compound, space group, theory, remark, energy of mixing from HfTiO and HfZrO in the P2/m structure [meV/atom]
Ti3ZrHf4O4, Cm, vdW-DF3-opt2, doubtful: it includes the strain energy of another functional's geometry, 12.04